Calculated properties

Q: What does r2SCAN+rVV10 give for the reaction OH* + HexSH → C6H13S* + H2O (HexSH = hexanethiol) on amorphous Al₂O₃ film surface with an areal OH density of 7.2/nm² (1.11 nm² surface unit cell) (remark: not checked against measurements; one patch of a glass that a learned potential made; the product isn't quite the equation's; the slab has a lower form)?
A: The reaction energy between isolated reactants and isolated products is -0.14 eV.

Q: What does r²SCAN give for a technetium-on-hafnium substitution in monoclinic HfO₂ in P2₁/c (energetically preferred configuration in each charge state) (remark: the supercell may bias an open shell's anisotropy; not checked against measurements)?
A: The formation energy shift per percent of tensile biaxial (001) strain, q = +1, at E_F = E_V is 97 meV/% and the ∂E_form/∂ε for [100] uniaxial loading with free lateral relaxation, tensile strain positive, charge +1, Fermi energy at the VBM is 58 meV/%.

Task: estimate the HSE result for wurtzite AlN doped with 16.7% Dy on the cation sites (σ = 0, monodomain, single SQS configuration, Al₄₀Dy₈N₄₈) (remark: not checked against measurements).
Answer: stiffness tensor element c11 318 GPa, stiffness tensor element c12 137 GPa, stiffness tensor element c13 118 GPa, stiffness tensor element c33 293 GPa and stiffness tensor element c44 96 GPa

Q: What does rev-vdW-DF2 give for Ta(CH₃NCH₂)_ad on N-term. ε-TaN(101̄1)?
A: The minimum adsorbate–surface Ta–N distance is 1.99 Å, the shortest Ta-Ta bond length at the adsorbate/surface interface is 2.86 Å, the minimum adsorbate–surface C–Ta distance is 2.35 Å, the d_Ta–C of the adsorbed species is 2.31 Å, the longest intra-adsorbate C-H bond length is 1.12 Å and the d_Ta–N of the adsorbed species is 1.95 Å.

Task: estimate the scalar-relativistic Hartree-Fock result for an isolated neutral C–Hf atom pair (lowest state found, referenced to the free atoms) (remark: not checked against measurements; lacks spin-orbit coupling, which matters here).
Answer: potential energy of interaction with the atoms 1.4 Å apart 3.367 eV, potential energy of interaction with the atoms 1.5 Å apart 0.818 eV and potential energy of interaction with the atoms 1.6 Å apart -0.668 eV

Q: What does GGA-PBEsol give for wurtzite AlN doped with 16.7% La on the cation sites, with the dopants aligned in continuous columns along the c axis (σ = 0, Al₄₀La₈N₄₈ supercell) (remark: not checked against measurements)?
A: The a-axis lattice parameter is 3.247 Å and the c-axis lattice parameter is 5.185 Å.

Task: estimate the HISS result for O_i defect in amorphous In-Ga-Zn oxide, cation ratio In:Ga:Zn = 1:4:1 (at a site where it rests at charge 0 as a peroxide ion, with O bonded to Ga at 1.92 Å, Ga at 1.95 Å, and O bonded to Ga at 2.03 Å, Zn at 2.06 Å, Fermi level at the conduction band minimum, against ½O2) (remark: a learned potential made the glass; not checked against measurements, and a related check on crystals missed; a single hole may be bound too weakly; one site in one model).
Answer: formation energy in charge state -1 -0.38 eV

Q: What does PBE0-D3(BJ)//ωB97X-D3(BJ) give for the product-side complex on the gas-phase ligand-exchange pathway from Nb(CH₃O)₅ + Al(CH₃)₃ to Nb(CH₃O)₄(CH₃) + Al(CH₃O)(CH₃)₂ (spin singlet) (remark: not checked against measurements)?
A: The enthalpy relative to the separated reactants at 298 K is -175.4 kJ/mol.

Task: estimate the optB88-vdW//rev-vdW-DF2 result for BHN(CH₃)₂(ads) → BN(CH₃)₂(ads) + H(ads) on the Mo(321) surface (remark: not checked against measurements).
Answer: ΔE_r (each adsorbed species calculated separately) -0.40 eV

Q: What does rev-vdW-DF2 give for H2O2 adsorbed on bare Ir(111) (coverage 0.98 per nm², intact) (remark: the same calculation in r2SCAN+rVV10 missed its lab check; at best metastable, as a reacted form is lower in r2SCAN+rVV10)?
A: The adsorbate binding energy E_b (more negative = stronger binding) is -0.63 eV.

Task: estimate the LAK on r2SCAN geometries result for an O atom (neighbours Ga at 1.88 Å (which has 4 O), Ga at 1.94 Å (4 O), Zn at 2.18 Å (4 O), In at 2.31 Å (5 O); 2.68 Å from the defect) at an O vacancy (charge +2; the missing O was bonded to 1 In, 2 Ga and 1 Zn; nearest metals In at 2.2 Å, Zn at 2.4 Å, Ga at 2.5 Å, Ga at 2.8 Å and In at 3.1 Å) in melt-quenched amorphous InGaZnO₄ (quench rate 3 K/ps) (remark: such values missed their lab check; a learned potential made the glass).
Answer: ¹⁷O NMR quadrupolar coupling parameter C_Q -3.60 MHz and quadrupolar asymmetry 0.71

Task: estimate the r2SCAN with semicore states result for a Zn atom (bonded to 4 O at 1.87 to 2.08 Å) in amorphous In-Ga-Zn-O (In:Ga:Zn = 3:1:2) (quenched structure 4, no defects) (remark: such values missed their lab check; a learned potential made the glass).
Answer: ⁶⁷Zn quadrupole coupling C_Q (eQV_zz/h) 21.1 MHz

Task: estimate the HSE06 ΔSCF on r2SCAN geometries result for an O atom (neighbours Zn at 2.16 Å (which has 4 O), Zn at 2.27 Å (4 O), In at 2.30 Å (5 O), In at 2.35 Å (6 O), In at 2.40 Å (6 O)) in amorphous In-Zn mixed oxide with a molar In-to-Zn ratio of 1:1 (quenched structure 4, no defects) (remark: not checked against measurements; a learned potential made the glass).
Answer: core-electron binding energy shift ΔCEBE of O 1s from the O mean in the defect-free film -0.20 eV

Q: What does rev-vdW-DF2//r2SCAN+rVV10 give for the reaction Si2H6(g) → Si2H5* + H* (dissociative adsorption) at the two atoms of one dimer (bare Si and bare Si) on clean Si(001)-2×1, strained by −3.0% in its plane (2.22 nm² cell) (remark: r2SCAN+rVV10 missed its lab check on barriers)?
A: The forward reaction barrier from the adsorbed state is 0.28 eV, the ΔE_TS with reactants at infinite separation as reference is -0.32 eV, the activation energy of the reverse reaction is 1.97 eV and the maximum uphill energy along the reaction pathway, from any state to any later one is 0.28 eV.

Q: What does harmonic transition-state theory on r2SCAN+rVV10//rev-vdW-DF2 give for Si₃H₈(ads) → SiH₃SiH₂(ads) + SiH₃(ads) on PtSi(011) with Si termination, axes b < a < c (remark: the same calculation in rev-vdW-DF2 missed its lab check on barriers)?
A: The log10(k_f/s⁻¹) at 200 °C is 7.0, the log10(k_f/s⁻¹) at 300 °C is 7.9, the log10(k_f/s⁻¹) at 400 °C is 8.6, the log₁₀(k_−1/s⁻¹), reverse step, per site with θ = 1 for each reacting adsorbate, T = 300 °C is -7.9 and the log10 γ at 300 °C, γ = reaction probability per gas-surface collision is -4.3.

Task: estimate the PBEsol on rescaled r2SCAN geometries (VASP) result for Y on Ga's site at the extrinsic stacking fault on (111) in gallium monoarsenide (GaAs) in F4̄3m, #216 (in the q = 0 charge state) (remark: not checked against measurements).
Answer: ΔE_seg (site adjacent to the fault plane, nearest position, negative = segregation favored) -0.120 eV

Task: estimate the DLPNO-CCSD(T)/CBS//B3LYP-D4 plus ωB97M-V/SMD solvation result for the aqueous cleavage of the Si-C bond of Si(OH)3-CH2SiH3 (a cluster model of SiC or SiCO) by HF (2 further explicit waters, etchant at 1 mol/L, dissociative path) (remark: this method missed its lab check).
Answer: ΔG‡(25 °C, largest rise from reactants or any earlier minimum) 170.5 kJ/mol and log10 of the pseudo-first-order Eyring rate constant per bond in s⁻¹ at 25 °C and 1 mol/L etchant -17.1

Q: What does HSE06 on r2SCAN geometries give for 4H-SiC (P63mc) doped with antimony to 1.3×10²¹ cm⁻³ (2.78% of the silicon sites) (r2SCAN cell dimensions of the dopant-free crystal, periodic neutral dopants, k site 4-fold coordinated by C, local point group 3m, spin-orbit effects excluded) (remark: not checked against measurements; another form is close in energy, and other methods may prefer it)?
A: The valence-band shift ΔE_v relative to the undoped crystal, aligned at the host cores is -0.049 eV, the spectral weight retained by the valence band edge is 99 %, the VBM weight on Sb is 1.2 %, the change in CBM energy due to doping, with the host atom cores as reference is -0.133 eV, the spectral weight retained by the conduction band edge is 99 % and the antimony character of the conduction band edge is 7.1 %.

Task: estimate the GGA-PBEsol result for wz-AlN:Ca,Ti with 8.33% Ca and 8.33% Ti as percentages of all cation sites ((0001) film, in-plane biaxial strain 0%, a single quasi-random Al₄₀Ca₄Ti₄N₄₈ configuration) (remark: the same calculation in r2SCAN+rVV10 missed its lab check).
Answer: ε_∞ perpendicular to c 5.14 and out-of-plane optical dielectric constant (parallel to c) 5.48

Q: What does r2SCAN+rVV10 on r2SCAN geometries give for the recoil ejection of O from the surface of α-cristobalite SiO2(101) with 4.9 single silanols per nm² (O bonded to 2 Si atoms of the slab and 1.50 Å lower than the highest atom, initial velocity along the outward normal, 1.63 nm² supercell, T = 0 K) (remark: not checked against measurements)?
A: The neutral O removal energy at frozen geometry is 9.61 eV.

Task: estimate the PBE0-D3(BJ)//ωB97X-D3(BJ) result for gaseous BCl2(OH2) (name: aquadichloroboron) (remark: not checked against measurements).
Answer: vertical ionization potential 7.44 eV, adiabatic ionisation energy 5.76 eV, EA_v 0.24 eV, AEA to a weakly bound anionic complex of fragments 1.43 eV and VDE of the anion (dissociated into weakly bound fragments) 2.53 eV

Q: What does r2SCAN+rVV10//rev-vdW-DF2 give for CCHCHC adsorbed on Mo/Si-terminated tetragonal MoSi2(110) (remark: the same calculation in rev-vdW-DF2 missed its lab check)?
A: The formation energy (reference species: CH₄(g), H₂(g)) is 4.50 eV.

Q: What does RPBE//r2SCAN+rVV10 give for the reaction Ti* + 4 CH3OH(g) → Ti vacancy holding 4 H + Ti(OCH3)4(g) at a top Ti atom (originally bonded to 5 O) on clean anatase TiO₂ (101) slab (surface unit cell of 1.55 nm²) (remark: r2SCAN+rVV10 missed its lab check on which materials etch)?
A: The total reaction energy per atom removed is -0.32 eV.

Task: estimate the binary-encounter-Bethe (BEB) theory on Hartree-Fock orbitals with an ωB97M-V threshold result for gaseous Mo(EtCp)H2 (name: (ethylcyclopentadienyl)dihydridomolybdenum) (remark: not checked against measurements; Hartree-Fock's electronic state may differ from DFT's).
Answer: peak total electron-impact ionisation cross-section 21.3 Å² and electron kinetic energy at the ionisation cross-section peak (E_peak) 72 eV